First-principles data

1. Y$_2$TeH$_4$ (R$\bar{3}$m, #166): AM05 calculated band gap 0.80 eV
2. HfCa$_6$O$_8$ (Fm$\bar{3}$m, #225): HSE06 highest zone-centre vibration of the computed cell 625.2 cm⁻¹
3. MoWV$_2$Ta$_2$ (P4mm, #99): PBEsol formation energy -0.07 eV per atom
4. Zn$_2$LiNaCs$_2$O$_4$ (Cm, #8): MACE-MPA-0 (machine-learned potential) shear modulus (Hill average) 16.33 GPa, Young's modulus (Hill average) 42.41 GPa, Poisson's ratio (Hill average) 0.299, longitudinal speed of sound in a polycrystal 3.480 km/s, transverse speed of sound in a polycrystal 1.863 km/s, elastic Debye temperature 239.5 K